Simulation summary

At the DFT-HSE06 level, Al on Ti's site next to Y on Ti's site in anatase TiO2 (space group I41/amd) (in its lowest form at each charge) (remark: an unsure charge correction; not checked against measurements) shows a change in defect formation energy at +1.5% volumetric strain under hydrostatic deformation, charge state -2, Fermi level at the VBM of -246 meV, a strain-induced shift in formation energy under +2% in-plane biaxial strain on (001), q = -2, E_F = E_VBM of -407 meV and a strain-induced shift in formation energy for the lowest-energy defect orientation, uniaxial stress along [100], +1% strain, q = -2, E_F = E_VBM of -82 meV.
At the DFT-HSE06 level, the Zr-N pair (Zr_Al–N_i) in AlN (aluminium nitride) (most stable configuration of each charge state) (remark: not checked against measurements) shows a change in defect formation energy at +1.5% volumetric strain under hydrostatic deformation, charge state +1, Fermi level at the VBM of -355 meV, a strain-induced shift in formation energy under +2% in-plane biaxial strain on (001), q = +1, E_F = E_VBM of -759 meV, a strain-induced shift in formation energy for the lowest-energy defect orientation, uniaxial stress along [100], -1% strain, q = +1, E_F = E_VBM of 62 meV and a strain-induced shift in formation energy for the lowest-energy defect orientation, uniaxial stress along [100], +1% strain, q = +1, E_F = E_VBM of -176 meV.